First-principles data

(21-1)-oriented monoclinic GdLa15O24 surface (#5), terminated by O over 2 O, from the bulk band edges by r2SCAN → E_vac − E_VBM 5.27 eV
Cu2ZnGeSe2S2 (Fmm2), (111) surface, ending in half a plane of Zn over S, from the bulk band edges by r2SCAN → E_vac − E_VBM 5.33 eV